Simulation summary

| compound | case | method | remark | result |
|---|---|---|---|---|
| amorphous Ga-Zn mixed oxide with a molar Ga-to-Zn ratio of 5:1 | O atom (bonded to 3 Ga; 3.59 Å from the defect) at an O vacancy holding one H (charge -1; as H on metal; the missing O was bonded to 3 Ga; nearest metals Ga at 1.5 Å, Ga at 1.5 Å, Ga at 1.8 Å, Ga at 3.3 Å and Ga at 3.5 Å) | HSE06 on r2SCAN geometries | such values missed their lab check; a learned potential made the glass; metals trap two of the electrons | nuclear quadrupole coupling constant C_Q of ¹⁷O 4.78 MHz |
| amorphous In-Ga oxide (In:Ga = 2:1) | O atom (bonded to 3 In and 1 Ga; 3.99 Å from the defect) at an O vacancy (charge 0; the missing O was bonded to 4 In; nearest metals In at 1.8 Å, In at 1.9 Å, In at 2.4 Å, In at 2.5 Å and Ga at 3.5 Å) | DFT-r2SCAN | such values missed their lab check; a learned potential made the glass | nuclear quadrupole coupling constant C_Q of ¹⁷O -2.98 MHz; electric-field-gradient (EFG) asymmetry η 0.32 |
| amorphous Ga-Zn mixed oxide with a molar Ga-to-Zn ratio of 1:1 | O atom (bonded to 4 Zn at 1.91 to 2.03 Å), defect-free, quenched sample 4 | HSE06 on r2SCAN geometries | such values missed their lab check; a learned potential made the glass; the sign means little, as η is near 1 | nuclear quadrupole coupling constant C_Q of ¹⁷O -2.52 MHz |
| amorphous Ga-Zn mixed oxide with a molar Ga-to-Zn ratio of 2:1 | O atom (bonded to 1 Ga and 2 Zn; 3.01 Å from the defect) at an O vacancy with one H 2.0 Å away (charge -1; as H on metal; the missing O was bonded to 2 Ga and 2 Zn; the metals nearest to the vacant site are Ga at 1.5 Å, Zn at 1.6 Å, Ga at 2.0 Å, Zn at 2.7 Å and Zn at 2.8 Å) | LAK on r2SCAN geometries | such values missed their lab check; a learned potential made the glass; metals trap two of the electrons | nuclear quadrupole coupling constant C_Q of ¹⁷O 5.41 MHz |